Simulation summary

crystal, symmetry, case, theory, shortest distance from Zr to the nearest Zr [Å], shortest distance from Zr to the nearest Cu [Å], shortest distance from Cu to the nearest Cu [Å]
Cu, "Fm-3m, cubic", "randomly distributed Zr_Cu substitutional defects, 12.0 per 100 lattice sites", DFT-PBEsol, 2.65, 2.53, 2.33